At the DFT-r2SCAN level, an O atom (bonded to 1 In and 2 Ga; 2.63 Å from the defect) at an O vacancy (charge 0; the missing O was bonded to 1 In and 3 Ga; nearest metals Ga at 1.5 Å, Ga at 2.0 Å, Ga at 2.4 Å, In at 2.5 Å and Ga at 3.2 Å) in amorphous mixed oxide of indium, gallium and zinc in the atomic proportions 1:4:1 (remark: such values missed their lab check; a learned potential made the glass) shows a quadrupole coupling C_Q of ¹⁷O of 5.38 MHz and a field-gradient asymmetry η of 0.48.

According to DFT-r2SCAN, an O atom (bonded to 3 In and 1 Zn; 2.72 Å from the defect) at an O vacancy (charge 0; the missing O was bonded to 1 In, 1 Ga and 2 Zn; nearest metals Ga at 1.3 Å, Zn at 1.8 Å, Zn at 1.9 Å, In at 2.4 Å and In at 3.3 Å) in amorphous mixed oxide of indium, gallium and zinc in the atomic proportions 2:3:1 (remark: such values missed their lab check; a learned potential made the glass; the sign means little, as η is near 1) has a quadrupole coupling C_Q of ¹⁷O of 1.82 MHz and a field-gradient asymmetry η of 0.97.

According to DFT-r2SCAN, an O atom (bonded to 2 In and 2 Ga; 3.63 Å from the defect) at an O vacancy holding one H (charge -1; as H on metal; the missing O was bonded to 2 In and 1 Ga; nearest metals Ga at 1.5 Å, In at 2.0 Å, In at 2.6 Å, In at 3.2 Å and Ga at 3.2 Å) in amorphous In-Ga oxide (In:Ga = 2:1) (remark: such values missed their lab check; a learned potential made the glass; it may ionize in a larger cell; metals trap two of the electrons, and in HSE06 such forms are almost never as stable as charge +1; the sign means little, as η is near 1) has a quadrupole coupling C_Q of ¹⁷O of 2.02 MHz and a field-gradient asymmetry η of 0.98.

At the LAK on r²SCAN geometries level, an O atom (bonded to 2 Ga and 1 Zn at 1.83 to 2.01 Å) in amorphous Ga-Zn-O with Ga:Zn = 5:1 (sample 7, generated by quenching, no defect introduced) (remark: such values missed their lab check; a learned potential made the glass) shows a quadrupole coupling C_Q of ¹⁷O of 6.04 MHz.